Computed values

r2SCAN run on Mg3Au2Ga3 (Cmcm), 197Au Mössbauer spectrum finished: quadrupolar splitting for Au = 1.86 mm/s, Au-site Vzz = 17.2 ×10²¹ V/m², EFG asymmetry parameter η at the Au site = 0.34
r2SCAN+SOC run on intermetallic Sc4CoPd2 (R-3m, #166) finished: magnetocrystalline anisotropy constant = 0.076 MJ/m³, magnetocrystalline anisotropy (MCA) = 0.064 meV per magnetic atom